DFT results

## H3PO4-mediated Si–N bond scission in the SiCN model cluster Si(OH)3-NHCH3 in water, 3 further explicit waters, etchant at 1 mol/L, associative path
ωB97M-V/C-PCM//B3LYP-D4 results
remark: this method missed its lab check; ωB97M-V's Si-N barriers are far below those from measured etch rates
Gibbs energy of activation at 25 °C taken as the largest increase from the reactants or any preceding minimum: 22.9 kJ mol⁻¹
common logarithm of the transition-state theory (TST) rate per bond per second in 1 molar etchant at 25 °C: 8.8

## Si(001)-(2×1):H surface, apart from the reacting sites, reaction CH3* + H* → CH4(g) (recombinative desorption) at the two atoms of one dimer (Si-CH3 and Ge-H), 2.36 nm² cell
transition-state theory on r2SCAN+rVV10 results
remark: this method missed its lab check on barriers; a higher saddle may lie on the way; other bonds change too; the surface rearranged as it relaxed
decadic logarithm of the kinetic constant for passing over the barrier, k in s⁻¹, at 400 °C: -5.3
decadic logarithm of the kinetic constant for passing over the barrier, k in s⁻¹, at 600 °C: -1.0
decadic logarithm of the kinetic constant for passing over the barrier, k in s⁻¹, at 800 °C: 1.7
decadic logarithm of the kinetic constant for passing over the barrier, k in s⁻¹, at 1000 °C: 3.6

## NiAl (nickel monoaluminide) (Pm-3m), under a constant hydrostatic pressure of 8 GPa, in tension along [100], other stresses relaxed, stress and strain counted from the hydrostatic state
r2SCAN results
enthalpy per atom at 30% tensile strain relative to zero strain: 193.9 meV per atom
enthalpy per atom at 32.5% tensile strain relative to zero strain: 228.7 meV per atom
enthalpy per atom at 35% tensile strain relative to zero strain: 268.6 meV per atom
enthalpy per atom at 37.5% tensile strain relative to zero strain: 314.1 meV per atom

## TaN(10-11) surface reaction CH3NCH* → CH2NCH* + H* (ε phase, N-terminated slab)
RPBE//rev-vdW-DF2 results
E_TS − E_IS, with the adsorbed reactant as initial state: 1.37 eV

## polar orthorhombic HfO2 containing Zr on 50% of the cation sites in a planar arrangement, adjacent cation planes normal to the b axis being filled in turn, stress-free, Hf16Zr16O64 cell
LDA results
remark: not checked against measurements
one third of the trace of the optical dielectric tensor: 5.33

## pair of neutral I and W atoms in vacuum, lowest electronic state found, head-on collision, by centre-of-mass energy
scalar-relativistic Hartree-Fock results
remark: not checked against measurements; lacks spin-orbit coupling, which matters here
minimum approach distance at an energy of 1 eV: 2.160 Å
minimum approach distance at an energy of 3 eV: 2.054 Å
minimum approach distance at an energy of 10 eV: 1.851 Å
minimum approach distance at an energy of 30 eV: 1.600 Å
minimum approach distance at an energy of 100 eV: 1.292 Å

## the reaction Al(C2H5)* + H* → Al* + C2H6* on Al/Ir-terminated IrAl(110)
r2SCAN+rVV10//rev-vdW-DF2 results
remark: this method puts whole depositions too far uphill
ΔE_rxn (species adsorbed separately): 0.95 eV

## bare TiN(100), reaction [C4H9O3P]H* + RuCp2 → [C4H9O3P]Ru(C5H5)* + CpH (RuCp2 = bis(cyclopentadienyl)ruthenium) at a full inhibitor layer of butylphosphonic acid (bound by BuPO3H2 → PC4H10O3* + ½ H2; 5.6 per nm²), 1.78 nm² cell
optB88-vdW//r2SCAN+rVV10 results
remark: not checked against measurements; from a constrained structure, not a true saddle
apparent activation energy relative to the separated reactants: 8.55 eV

## fluorinated rutile SnO2(110), with 9.3 F per nm², reaction Sn(OCH3)* + 3 F* → Sn vacancy + SnF3(OCH3)(g) at a top Sn atom (originally bonded to 5 O and 1 F), 1.29 nm² cell
rev-vdW-DF2//r2SCAN+rVV10 results
remark: not checked against measurements; a state may be metastable; its electronic state is in doubt; sensitive to the slab's thickness
energy cost of releasing the etch product from the surface into the gas phase: 4.71 eV

## t-phase ZrO2 (space group P42/nmc) with 3.12 cation% Sc and 3.12 cation% V, stress-free, one quasi-random Zr30ScVO64 cell
PBEsol results
remark: the same calculation in r2SCAN+rVV10 missed its lab check
mean strain-clamped static permittivity, electronic plus ionic: 45.2
lowest eigenvalue of the clamped static dielectric tensor: 21.8
intermediate principal static dielectric constant (strain-clamped): 56.4
highest principal static relative permittivity at constant strain: 57.5

## the gas-phase abstraction SiH3N(CH3)2 + H → SiH3N(CH2)(CH3) + H2
CCSD(T)//ωB97X-D3(BJ) results
remark: the same calculation in ωB97M-V missed its lab check on activation energies
enthalpy barrier at 298 K with respect to the free reactants on the doublet potential energy surface: 17.3 kJ mol⁻¹

## wurtzite gallium nitride, titanium at the gallium position (Ti_Ga), charge +1
r2SCAN results
⟨q_Bader⟩ over 4 N atoms at 1.9 Å from the defect centre: -1.60 e
⟨q_Bader⟩ over 12 Ga atoms at 3.2 Å from the defect centre: 1.62 e
Bader charge on a single N atom at 3.2 Å from the defect centre: -1.62 e